DFT results

slab model of the antipolar orthorhombic Pbca HfO<sub>2</sub> (001) surface (free-standing, 6 cation layers), bare surfaces, (hkl) referred to 10.0 × 5.2 × 5.0 Å, 1 Si-for-Hf substitution per 52 Å² cell, dopants in the second cation layer by one-shot HSE06 on r2SCAN+rVV10 orbitals and geometries (remark: not checked against measurements; includes a lasting rearrangement of the host) => solution energy with α-cristobalite consumed and monoclinic HfO<sub>2</sub> released 0.891 eV per Si
slab model of the antipolar orthorhombic Pbca Hf<sub>0.5</sub>Zr<sub>0.5</sub>O<sub>2</sub> (001) surface (free-standing, 6 cation layers), indexed on a 10.0 × 5.2 × 5.1 Å cell, Hf and Zr in alternate planes, bare, doped with 1 Si for Hf per 53 Å² cell, dopants in the outermost cation layer by PBEsol on r2SCAN+rVV10 geometries (remark: not checked against measurements) => solution energy with α-cristobalite consumed and monoclinic HfO<sub>2</sub> released -0.406 eV per Si, doping-induced change in the vacuum level difference (dopant-side surface minus opposite surface) 0.16 eV
unsupported (110) slab of rutile TiO<sub>2</sub> (space group P42/mnm) containing 6 cation layers, 2×1, bare, 1 Si for Ti per cell (38 Å²), dopants in the middle layers of the film by one-shot HSE06 on r2SCAN+rVV10 orbitals and geometries (remark: not checked against measurements) => solution energy (taking up α-cristobalite and giving off rutile TiO2) 1.412 eV per Si
unsupported (100) thin film of β-phase (C2/m) Ga<sub>2</sub>O<sub>3</sub> with a thickness of 6 cation layers, indexed on a 12.2 × 3.0 × 5.8 Å cell, 2×1 cell, bare, doped with 1 Si for Ga and 1 N for O per 35 Å² cell, dopants in the outermost cation layer by r2SCAN+rVV10 (remark: not checked against measurements) => solution energy (taking up α-cristobalite and NH3 and giving off β-Ga2O3 and H2O) 2.276 eV per Si, doping-induced change in the vacuum level difference (dopant-side surface minus opposite surface) 0.61 eV
a free-standing (-111) film of 6 cation layers cut from monoclinic (P21/c) ZrO2, with 2 H2O taken up on each face, doped with 1 Si for Zr per 44 Å² cell, dopants in the second cation layer by one-shot HSE06 on r2SCAN+rVV10 orbitals and geometries (remark: not checked against measurements) => solution energy with α-cristobalite consumed and monoclinic ZrO<sub>2</sub> released 1.709 eV per Si